Within r²SCAN, CaV2O6 (P-31m) is found to have a cell parameter a of 4.933 angstrom, a c lattice constant of 5.037 angstrom, a crystal density of 3.723 g/cm3 and a mean NN distance of 1.922 angstrom. Pd<sub>6</sub>Se (R-3m) (-2% uniaxial strain along [1-100]) was studied in r²SCAN, where its cell parameter a equals 4.388 angstrom, its c lattice constant equals 19.02 angstrom, its crystal density equals 11.07 g/cm3, its mean NN distance equals 2.631 angstrom, its d<sub>min</sub>(Pd–first shell) equals 2.562 angstrom and its distance from palladium to the furthest atom in its first coordination sphere equals 3.225 angstrom.